Q: What does mBEEF give for Y₂RuNiZn in Imm2 (+2% biaxial (001) strain at constant perpendicular cell length)?
A: The density of states within about 0.2 eV of the Fermi level is 0.651 states/eV per atom.

Task: estimate the HSEsol result for AgAl4 in R-3m.
Answer: density of states within about 0.2 eV of the Fermi level 0.255 states/eV per atom

Q: What does r2SCAN-L give for hexagonal close-packed Ru?
A: The density of states within about 0.2 eV of the Fermi level is 0.826 states/eV per atom and the mean Fermi velocity is 6.642 10⁵ m/s.

Q: What does HISS give for Ge₆SiC in R3m?
A: The density of states within about 0.2 eV of the Fermi level is 0.038 states/eV per atom.

Task: estimate the PBEsol result for Nb₄W₂Mo₃ in P-3m1.
Answer: density of states within about 0.2 eV of the Fermi level 0.509 states/eV per atom, shear modulus (Hill average) 97.86 GPa, Young's modulus (Hill average) 258.9 GPa, elastic constant C11 367.4 GPa, elastic constant C12 177.3 GPa and elastic constant C13 188.1 GPa

Task: estimate the WC+SOC result for Ba2Y2LiAg3 in I4mm (-1.5% uniaxial strain along [001], other dimensions held).
Answer: density of states within about 0.2 eV of the Fermi level 0.908 states/eV per atom

Q: What does PBEsol give for MgYLu₂O in P4/mmm (fixed MgYSc₂O cell)?
A: The density of states within about 0.2 eV of the Fermi level is 0.613 states/eV per atom, the Drude plasma energy (mean over directions) is 3.699 eV, the Drude plasma energy (in the basal plane) is 3.653 eV, the Drude plasma energy (along c) is 3.788 eV, the resistivity times mean free path, ρλ (mean over directions) is 16.15 10⁻¹⁶ Ω m² and the resistivity times mean free path, ρλ (in the basal plane) is 16.71 10⁻¹⁶ Ω m².

Task: estimate the PBEsol result for ReFe₄ in I4/mmm.
Answer: density of states within about 0.2 eV of the Fermi level 0.779 states/eV per atom, spin polarisation near the Fermi level 1.71 %, shear modulus (Hill average) 106.5 GPa, Young's modulus (Hill average) 278.5 GPa, elastic constant C11 320.1 GPa and elastic constant C12 179.4 GPa

Task: estimate the PBEsol result for Hf₂Zr₂N₃ in I4/mmm (fixed Hf₂Nb₂N₃ cell).
Answer: density of states within about 0.2 eV of the Fermi level 0.472 states/eV per atom

Q: What does rev-vdW-DF2 give for CaPd₂PAs in I4mm?
A: The density of states within about 0.2 eV of the Fermi level is 0.385 states/eV per atom.

Q: What does LDA give for Hf₂Al in P-62m?
A: The density of states within about 0.2 eV of the Fermi level is 0.720 states/eV per atom.

Task: estimate the r2SCAN result for BaCu₄As₂ in Cmmm.
Answer: density of states within about 0.2 eV of the Fermi level 0.375 states/eV per atom

Task: estimate the r2SCAN+rVV10 result for YZrSn in P4/nmm.
Answer: density of states within about 0.2 eV of the Fermi level 0.664 states/eV per atom

Q: What does r2SCAN give for IrRhZnGa in F-43m ((110) biaxial strain, ε = -3%)?
A: The density of states within about 0.2 eV of the Fermi level is 0.228 states/eV per atom, the mean Fermi velocity is 9.645 10⁵ m/s, the energy relative to the unstrained cell is 34.37 meV/atom and the mean in-plane stress, positive in tension is -14.60 GPa.

Task: estimate the r2SCAN+D3(BJ) result for Al₄N₂PAs in I-42m.
Answer: density of states within about 0.2 eV of the Fermi level 0.122 states/eV per atom

Task: estimate the HISS+SOC result for Hf₃MoCN₃ in Amm2.
Answer: density of states within about 0.2 eV of the Fermi level 0.168 states/eV per atom

Q: What does PBEsol give for InGeGaTe₃ in I4mm ((100) biaxial strain, ε = +2%) (remark: doubtful: the average over energy may be far from the value at the Fermi level itself, and can even change the other way)?
A: The density of states within about 0.2 eV of the Fermi level is 0.352 states/eV per atom.

Task: estimate the v2-sregTM result for MoNi in Pmma.
Answer: density of states within about 0.2 eV of the Fermi level 0.884 states/eV per atom and mean Fermi velocity 3.250 10⁵ m/s

Task: estimate the LDA result for Ir2CuZn in P4mm (-0.75% uniaxial strain along [100]).
Answer: density of states within about 0.2 eV of the Fermi level 0.723 states/eV per atom, mean Fermi velocity 3.720 10⁵ m/s, energy relative to the unstrained cell 0.562 meV/atom and uniaxial stress, positive in tension -2.061 GPa

Task: estimate the r2SCAN result for AlHfZn in I4mm (on the lattice of MgHfZn).
Answer: density of states within about 0.2 eV of the Fermi level 0.516 states/eV per atom, mean Fermi velocity 5.450 10⁵ m/s, Drude plasma energy (mean over directions) 4.992 eV, Drude plasma energy (in the basal plane) 5.212 eV, Drude plasma energy (along c) 4.519 eV and resistivity times mean free path, ρλ (mean over directions) 12.21 10⁻¹⁶ Ω m²

Task: estimate the r2SCAN+SOC result for ZrRhPtIn in I-4m2.
Answer: density of states within about 0.2 eV of the Fermi level 0.281 states/eV per atom and mean Fermi velocity 2.812 10⁵ m/s

Q: What does HSEsol give for TaWS₂Se₂ in P3m1 (+3% biaxial (0001) strain at constant perpendicular cell length)?
A: The density of states within about 0.2 eV of the Fermi level is 0.370 states/eV per atom.

Q: What does PBEsol+D3(BJ)-ATM give for ZnRh₂In in Fm-3m?
A: The density of states within about 0.2 eV of the Fermi level is 0.311 states/eV per atom.

Q: What does r2SCAN give for TiNbRuAl5 in P4/mmm?
A: The density of states within about 0.2 eV of the Fermi level is 0.646 states/eV per atom.

Q: What does MS-PBEl give for Os6AlSi in P4/mmm?
A: The density of states within about 0.2 eV of the Fermi level is 1.406 states/eV per atom.

Task: estimate the PBEsol result for MgLiTe₂ in Amm2.
Answer: density of states within about 0.2 eV of the Fermi level 0.432 states/eV per atom, mean Fermi velocity 6.415 10⁵ m/s, Drude plasma energy (mean over directions) 4.326 eV and resistivity times mean free path, ρλ (mean over directions) 18.24 10⁻¹⁶ Ω m²

Q: What does WC give for Zr₃TiBi₂P₂ in P3m1?
A: The density of states within about 0.2 eV of the Fermi level is 0.335 states/eV per atom.

Task: estimate the vdW-DF2 result for MnFe in Cmmm (remark: doubtful).
Answer: density of states within about 0.2 eV of the Fermi level 1.588 states/eV per atom, spin polarisation near the Fermi level -11.14 % and largest spin moment on one atom 0.721 μB

Task: estimate the PBEsol result for CrB-type YSi ((100) biaxial strain, ε = -1.5%).
Answer: density of states within about 0.2 eV of the Fermi level 0.507 states/eV per atom, mean Fermi velocity 4.455 10⁵ m/s, energy relative to the unstrained cell 5.864 meV/atom and mean in-plane stress, positive in tension -3.080 GPa

Q: What does rMS-RPBEl give for ordered Ta₀.₅Nb₀.₅Pd in P4/mmm?
A: The density of states within about 0.2 eV of the Fermi level is 0.751 states/eV per atom.

Task: estimate the r2SCAN result for MgZr₂N in R3m.
Answer: density of states within about 0.2 eV of the Fermi level 0.569 states/eV per atom, mean Fermi velocity 3.623 10⁵ m/s, Drude plasma energy (mean over directions) 3.614 eV, Drude plasma energy (in the basal plane) 3.870 eV, Drude plasma energy (along c) 3.039 eV and resistivity times mean free path, ρλ (mean over directions) 16.35 10⁻¹⁶ Ω m²

Task: estimate the HSE06 result for BaScMg in Imma (remark: doubtful: the average over energy may be far from the value at the Fermi level itself, and can even change the other way).
Answer: density of states within about 0.2 eV of the Fermi level 0.887 states/eV per atom